Simulation summary

α-cristobalite SiO2(101) with 4.9 single silanols per nm², band of the symmetric Mo-Cl stretch of Cl bonded to Mo (one mode per cell) at the reacting site before the step O-MoCl4* + AlEt3 → O-MoEtCl3* + AlEt2Cl (earlier: MoCl5 binds at O-H and loses Cl as HCl), 1.6 nm² cell | PBEsol | average bond length for the stretching mode 2.244 Å